Q: What does r2SCAN give for Ag5InGa2 (Immm)?
A: The NN Ag–Ga separation is 2.65 Å and the minimum In–In interatomic distance is 2.97 Å.